Sn2PbCa (P2/m, #10), neutral tin vacancy (site 3 of 4), 24-atom host supercell, chemical potentials taken from the elemental phases; PBEsol (remark: doubtful: it includes the strain energy of another functional's geometry); defect formation energy 0.97 eV
Hf3ZrTi4Si8 (Pm), neutral Si vacancy (site 6 of 8), 32-atom cell, from the pure elements; PBEsol; defect formation energy 2.81 eV
ZrHfGe2O8 (I-4, #82), neutral germanium vacancy (site 1 of 2), 24-atom host supercell, chemical potentials taken from the elemental phases; PET-OMat-S (machine-learned potential); defect formation energy 10.39 eV
AlLaCaO4 (I4mm, #107), neutral oxygen vacancy (next to 2 Al), 35-atom host supercell, chemical potentials taken from the elemental phases; MACE-MPA-0 (machine-learned potential); defect formation energy 6.48 eV
Ge3Si (P-6m2), neutral Ge vacancy (site 3 of 3), 32-atom cell, Ge-rich; PET-OMat-S (machine-learned potential); defect formation energy 2.42 eV
ordered Ta0.25Nb0.75O2 (Cmmm, #65), neutral oxygen vacancy (site 1 of 3), 24-atom host supercell, chemical potentials taken from the elemental phases; PBEsol; defect formation energy 5.80 eV
Zr2Rh (I4/mcm), neutral Zr-on-Rh antisite, 24-atom cell, Rh-rich; LDA (remark: doubtful: it includes the strain energy of another functional's geometry); defect formation energy 3.32 eV
Mo4Ti4C5 (Cm, #8), neutral carbon vacancy (site 1 of 4), 26-atom host supercell, chemical potentials taken from the elemental phases; r2SCAN (remark: doubtful: it includes the strain energy of another functional's geometry); defect formation energy 2.22 eV
Cu2InAlO4 (C2/m), neutral O vacancy (next to 2 Al, 1 Cu and 1 In), under -0.5% of biaxial strain in the (001) plane (on the ordered crystal's own axes), 32-atom cell, from the pure elements; MACE-MPA-0 (machine-learned potential); defect formation energy 4.21 eV
wurtzite magnesium monoxide, neutral magnesium vacancy, 48-atom supercell, O-rich conditions; PBEsol (remark: doubtful: it includes the strain energy of another functional's geometry); defect formation energy 3.57 eV
Hf3ZrS8 (C2/m), neutral Hf vacancy (site 2 of 2), 24-atom cell, from the pure elements; PBE+D3(BJ); defect formation energy 9.23 eV
C40 tungsten silicide, neutral silicon vacancy, 27-atom supercell, W-rich conditions; PBEsol; defect formation energy 0.80 eV